Calculated properties

Compound & Space group & System & Method & Remark & Result \\
\hline
baddeleyite-type hafnia & - & Ir interstitial (Irᵢ), charge +1, atom: Hf with 7 O at 2.08 to 2.24 Å and 1 Ir at 2.54 Å, 2.5 Å from the defect & DFT-r2SCAN & - & Bader charge of Hf (ground state) 2.56 e; change in the Bader charge of Hf (from the perfect crystal) -0.09 e \\
Si(100)-(2×1), with one NH2 and one H on each dimer, and every NH2 on the same side of the row & - & Hf atom (bonded to 4 Cl, and to 2 N of the surface) of intact adsorbed HfCl4, coverage 0.85 per nm² & r2SCAN on r2SCAN+rVV10 geometries & - & Bader charge of Hf (ground state) 2.42 e \\
monoclinic HZO & Pc & Rh at the Hf position (Rh_Hf), polar orthorhombic phase, Hf and Zr in alternate (001) planes, charge -1 & DFT-r2SCAN & - & Bader charge of Hf (one atom 3.8 Å from the defect's centre) 2.65 e; Bader charge of Zr (one atom 4.2 Å from the defect's centre) 2.66 e; Bader charge of O (one atom 5.0 Å from the defect's centre) -1.33 e \\
OH-terminated α-cristobalite SiO₂(101) bearing 4.9 single Si–OH groups per square nanometer & - & Hf atom (in C7H11HfN; bonded to N and 5 C, and to 2 O of the surface) of the adsorbed product of the step O-Hf(C5H5)(NMe2)2* + H → O-Hf(C5H5)(NMe2)* + HNMe2 (earlier: HfCp(NMe2)3 binds at O-H and loses NMe2 as HNMe2), coverage 0.61 per nm² & r2SCAN on r2SCAN+rVV10 geometries & the product may have lower forms & Bader charge of Hf (ground state) 2.04 e; Bader charge of Hf (with the core hole, counting its charge) 2.10 e; local spin moment of Hf (ground state) 0.73 μB; local spin moment of Hf (with the core hole) 0.98 μB; adsorbate's gain of Bader electrons with the core hole (which overstates the charge transfer) 0.26 \\